DFT results

We ran LAK on r²SCAN geometries on an O atom (bonded to 1 Ga and 2 Zn; 3.65 Å from the defect) at interstitial H (charge -1; as a hydroxyl; nearest metals Ga at 2.6 Å, In at 2.9 Å, In at 3.0 Å, Ga at 3.8 Å and Zn at 3.8 Å) in InGaZnO4 (amorphous, low density, 4.75 g/cm³) (remark: such values missed their lab check; a learned potential made the glass; metals trap two of the electrons, and in HSE06 such forms are almost never as stable as charge +1) and found that its electric quadrupole coupling constant C_Q of the O-17 nucleus is 4.41 MHz.